HSE06 predicts that the (10-10) Ru5Ni surface (space group R32) (8.0 Å thick) has a theoretical bandgap of 0.00 eV.
LDA predicts that a nanosheet of ordered InTe0.5S0.5 (remark: doubtful) has an electron affinity χ of 4.97 eV.
PBEsol+SOC predicts that a substitutional antimony impurity at the bismuth site (Sb(Bi)) in MoBiF6 (space group R-3) (1 out of 4) has a net spin magnetization integrated over the cell of 11.93 μB, a max. atomic spin moment m_s of 2.503 μB and a magnitude of the largest atomic orbital magnetic moment of 0.112 μB.
rev-vdW-DF2 gives Ag substituting for Ni in CoPt4Ni4 (space group I4/mmm) (1 in 12) a density of states within about 0.4 eV of the Fermi energy of 1.433 states/eV per atom, a spin polarization near the Fermi level of -49.93 %, a net spin magnetization integrated over the cell of 17.75 μB and a max. atomic spin moment m_s of 1.843 μB.
rMS-RPBEl predicts that the (001) PdPS surface (space group P2_13) (11.6 Å thick) (remark: doubtful: it includes the strain energy of another functional's geometry) has a surface energy γ of 0.19 J/m^2.
vdW-DF2 gives the (010) Y6Au5Sn surface (space group Cmmm) (7.6 Å thick) a work function φ of 3.73 eV.
r2SCAN predicts that the (001) Ti8ZnSb2 surface (space group C2/m) (19.1 Å thick) has a density of states within about 0.2 eV of the Fermi energy of 1.171 states/eV per atom.
mBEEF predicts that RbMgCrF6 (space group P312) has a max. atomic spin moment m_s of 2.905 μB.